DFT results

formula; space group; expt.; theory; remark; result
tantalum dioxyfluoride (TaO2F); P6/mmm; -; r²SCAN; -; "Wulff-averaged surface energy 0.48 J/m2; fraction of the Wulff shape covered by the predominant {hkl} family 83 %; particle flatness (Wulff model) 1; equilibrium crystal shape (ECS) elongation 3.59; sphericity (Wulff construction) 0.77; formation energy of a 5-nanometer particle -3.161 eV atom⁻¹"
Cs3RbLi3Te3; P4/nmm; -; r2SCAN+rVV10; -; "Wulff-averaged surface energy 0.17 J/m2; fraction of the Wulff shape covered by the predominant {hkl} family 60 %; particle flatness (Wulff model) 2.95; equilibrium crystal shape (ECS) elongation 1; formation energy of a 5-nanometer particle -1.036 eV atom⁻¹"
Sc16Ni4KGe4Te16; P-6m2; -; r2SCAN+rVV10; -; "Wulff-averaged surface energy 0.37 J/m2; fraction of the Wulff shape covered by the predominant {hkl} family 74 %; particle flatness (Wulff model) 5.19; equilibrium crystal shape (ECS) elongation 1; sphericity (Wulff construction) 0.61; formation energy of a 5-nanometer particle -1.126 eV atom⁻¹"
Ti8O15; Cmm2; -; r²SCAN; -; "Wulff-averaged surface energy 0.79 J/m2; particle flatness (Wulff model) 1.16; equilibrium crystal shape (ECS) elongation 1.2; formation energy of a 5-nanometer particle -3.152 eV atom⁻¹"
Zn4CuNdSr3Na2Si5; R3m; -; r2SCAN+rVV10; -; "Wulff-averaged surface energy 0.51 J/m2; fraction of the Wulff shape covered by the predominant {hkl} family 70 %; particle flatness (Wulff model) 4.3; equilibrium crystal shape (ECS) elongation 1; sphericity (Wulff construction) 0.65; formation energy of a 5-nanometer particle -0.300 eV atom⁻¹"
Na2Si4O9; P21/c; -; r2SCAN+rVV10; -; "Wulff-averaged surface energy 0.43 J/m2; fraction of the Wulff shape covered by the predominant {hkl} family 88 %; particle flatness (Wulff model) 1; equilibrium crystal shape (ECS) elongation 3.88; sphericity (Wulff construction) 0.68; formation energy of a 5-nanometer particle -2.757 eV atom⁻¹"
Pb2Zr9C8; P-3m1; -; r²SCAN; -; "Wulff-averaged surface energy 0.60 J/m2; fraction of the Wulff shape covered by the predominant {hkl} family 83 %; particle flatness (Wulff model) 9.08; equilibrium crystal shape (ECS) elongation 1"
Cr2Mn4Sr3Ba3O18; P321; -; r²SCAN; -; "Wulff-averaged surface energy 0.77 J/m2; fraction of the Wulff shape covered by the predominant {hkl} family 64 %; particle flatness (Wulff model) 1; equilibrium crystal shape (ECS) elongation 1.88; sphericity (Wulff construction) 0.89; formation energy of a 5-nanometer particle -2.508 eV atom⁻¹"
CrFe3O6; I-4m2; -; r2SCAN+U; with most of the surface rearranged; "Wulff-averaged surface energy 0.94 J/m2; fraction of the Wulff shape covered by the predominant {hkl} family 49 %; particle flatness (Wulff model) 1.64; equilibrium crystal shape (ECS) elongation 1; sphericity (Wulff construction) 0.80; formation energy of a 5-nanometer particle -1.723 eV atom⁻¹"
rubidium magnesium fluoride (RbMgF3); Cmcm; -; r2SCAN+rVV10; -; "Wulff-averaged surface energy 0.38 J/m2; fraction of the Wulff shape covered by the predominant {hkl} family 51 %; particle flatness (Wulff model) 1.95; equilibrium crystal shape (ECS) elongation 1.01; sphericity (Wulff construction) 0.82; formation energy of a 5-nanometer particle -3.468 eV atom⁻¹"
galena (PbS); Fm-3m; -; r2SCAN+rVV10; -; "Wulff-averaged surface energy 0.43 J/m2; particle flatness (Wulff model) 1; equilibrium crystal shape (ECS) elongation 1; sphericity (Wulff construction) 0.94; formation energy of a 5-nanometer particle -0.582 eV atom⁻¹"
Ti8Hg6N5; P-3m1; -; r²SCAN; -; "Wulff-averaged surface energy 0.61 J/m2; fraction of the Wulff shape covered by the predominant {hkl} family 68 %; particle flatness (Wulff model) 3.88; equilibrium crystal shape (ECS) elongation 1; sphericity (Wulff construction) 0.66; formation energy of a 5-nanometer particle -1.002 eV atom⁻¹"
magnesium aluminate (MgAl2O4); Pmma; MgAl2O4 (spinel, Fd-3m): mean surface energy 1.8 J/m² (surface enthalpy, average over faces, derived indirectly, oxide melt solution calorimetry); r²SCAN; -; "Wulff-averaged surface energy 1.21 J/m2; fraction of the Wulff shape covered by the predominant {hkl} family 63 %; particle flatness (Wulff model) 1.15; equilibrium crystal shape (ECS) elongation 1.04; sphericity (Wulff construction) 0.80; formation energy of a 5-nanometer particle -3.114 eV atom⁻¹"
Hf4Nb4TlGe8Sb4Te4; Cmmm; -; r2SCAN+rVV10; -; "Wulff-averaged surface energy 0.59 J/m2; fraction of the Wulff shape covered by the predominant {hkl} family 67 %; particle flatness (Wulff model) 4.35; equilibrium crystal shape (ECS) elongation 1.01; sphericity (Wulff construction) 0.66; formation energy of a 5-nanometer particle -0.407 eV atom⁻¹"
Bi2GeMoO8; P21/m; -; r²SCAN; -; "Wulff-averaged surface energy 0.28 J/m2; fraction of the Wulff shape covered by the predominant {hkl} family 55 %; particle flatness (Wulff model) 1.95; equilibrium crystal shape (ECS) elongation 1.42; sphericity (Wulff construction) 0.76; formation energy of a 5-nanometer particle -1.677 eV atom⁻¹"
gamma′-vanadium pentoxide; Pnma; -; r²SCAN; -; "Wulff-averaged surface energy 0.35 J/m2; fraction of the Wulff shape covered by the predominant {hkl} family 37 %; particle flatness (Wulff model) 1.24; equilibrium crystal shape (ECS) elongation 1.52; sphericity (Wulff construction) 0.86; formation energy of a 5-nanometer particle -2.417 eV atom⁻¹"
TiO2-II; Pbcn; TiO2 (rutile, P42/mnm): mean surface energy 2.2 J/m² (anhydrous surface); r²SCAN; -; "Wulff-averaged surface energy 1.10 J/m2; fraction of the Wulff shape covered by the predominant {hkl} family 54 %; particle flatness (Wulff model) 1.09; equilibrium crystal shape (ECS) elongation 1.07; sphericity (Wulff construction) 0.94; formation energy of a 5-nanometer particle -3.230 eV atom⁻¹"
RbCu2NbSe2S2; P-4; -; r2SCAN+rVV10; -; "Wulff-averaged surface energy 0.29 J/m2; fraction of the Wulff shape covered by the predominant {hkl} family 74 %; particle flatness (Wulff model) 1; equilibrium crystal shape (ECS) elongation 2.33; formation energy of a 5-nanometer particle -0.815 eV atom⁻¹"
RbNaCaLu4O8; P2/c; -; r²SCAN; -; "Wulff-averaged surface energy 0.58 J/m2; fraction of the Wulff shape covered by the predominant {hkl} family 55 %; particle flatness (Wulff model) 2.95; equilibrium crystal shape (ECS) elongation 1.02; sphericity (Wulff construction) 0.71; formation energy of a 5-nanometer particle -3.195 eV atom⁻¹"
InKTe2; I4/mcm; -; r2SCAN+rVV10; -; "Wulff-averaged surface energy 0.36 J/m2; fraction of the Wulff shape covered by the predominant {hkl} family 40 %; particle flatness (Wulff model) 1; equilibrium crystal shape (ECS) elongation 1.74; sphericity (Wulff construction) 0.92; formation energy of a 5-nanometer particle -0.784 eV atom⁻¹"
GeTa2O6; C2/c; -; r2SCAN+rVV10; -; "Wulff-averaged surface energy 0.70 J/m2; fraction of the Wulff shape covered by the predominant {hkl} family 50 %; particle flatness (Wulff model) 2.04; equilibrium crystal shape (ECS) elongation 1; sphericity (Wulff construction) 0.81; formation energy of a 5-nanometer particle -2.632 eV atom⁻¹"
lead orthogermanate (Pb2GeO4); P42/mbc; -; r²SCAN; -; "Wulff-averaged surface energy 0.35 J/m2; particle flatness (Wulff model) 1; equilibrium crystal shape (ECS) elongation 1.18; formation energy of a 5-nanometer particle -1.451 eV atom⁻¹"
guanajuatite (bismuth selenide); -; -; r2SCAN+rVV10; -; "Wulff-averaged surface energy 0.34 J/m2; fraction of the Wulff shape covered by the predominant {hkl} family 41 %; particle flatness (Wulff model) 1.37; equilibrium crystal shape (ECS) elongation 1.41; sphericity (Wulff construction) 0.85; formation energy of a 5-nanometer particle -0.341 eV atom⁻¹"
AgTa35Te5Se5; P4; -; r2SCAN+rVV10; -; "Wulff-averaged surface energy 0.66 J/m2; fraction of the Wulff shape covered by the predominant {hkl} family 76 %; particle flatness (Wulff model) 5.94; equilibrium crystal shape (ECS) elongation 1; sphericity (Wulff construction) 0.56; formation energy of a 5-nanometer particle -0.047 eV atom⁻¹"
Ni5Li2O6; R-3m; -; r2SCAN+U+rVV10; -; "Wulff-averaged surface energy 0.84 J/m2; fraction of the Wulff shape covered by the predominant {hkl} family 77 %; equilibrium crystal shape (ECS) elongation 1"
Al3Y2LaO9; Pnma; -; r²SCAN; -; "Wulff-averaged surface energy 1.57 J/m2; fraction of the Wulff shape covered by the predominant {hkl} family 54 %; particle flatness (Wulff model) 1; equilibrium crystal shape (ECS) elongation 1.03; sphericity (Wulff construction) 0.94; formation energy of a 5-nanometer particle -3.475 eV atom⁻¹"
Ti7N9; P4/mmm; -; r²SCAN; -; "Wulff-averaged surface energy 0.88 J/m2; fraction of the Wulff shape covered by the predominant {hkl} family 54 %; particle flatness (Wulff model) 2.44; equilibrium crystal shape (ECS) elongation 1; sphericity (Wulff construction) 0.75; formation energy of a 5-nanometer particle -1.563 eV atom⁻¹"
Hf4NaN5; R-3m; -; r2SCAN+rVV10; -; "Wulff-averaged surface energy 1.55 J/m2; fraction of the Wulff shape covered by the predominant {hkl} family 65 %; particle flatness (Wulff model) 1.75; equilibrium crystal shape (ECS) elongation 1; sphericity (Wulff construction) 0.81; formation energy of a 5-nanometer particle -1.643 eV atom⁻¹"
Ti3CN; P3112; -; r²SCAN; -; "Wulff-averaged surface energy 2.01 J/m2; particle flatness (Wulff model) 1.05; equilibrium crystal shape (ECS) elongation 1; formation energy of a 5-nanometer particle -1.109 eV atom⁻¹"
CoFe4As4; I4/m; -; r²SCAN; -; "Wulff-averaged surface energy 0.56 J/m2; particle flatness (Wulff model) 1; equilibrium crystal shape (ECS) elongation 2.35"
Mn4GaSe8; F-43m; -; r2SCAN+rVV10; -; "Wulff-averaged surface energy 0.37 J/m2; particle flatness (Wulff model) 1; equilibrium crystal shape (ECS) elongation 1; formation energy of a 5-nanometer particle -0.653 eV atom⁻¹"
SnBeK2Se4; I-42m; -; r2SCAN+rVV10; -; "Wulff-averaged surface energy 0.41 J/m2; fraction of the Wulff shape covered by the predominant {hkl} family 44 %; particle flatness (Wulff model) 1; equilibrium crystal shape (ECS) elongation 1.76; sphericity (Wulff construction) 0.91; formation energy of a 5-nanometer particle -0.912 eV atom⁻¹"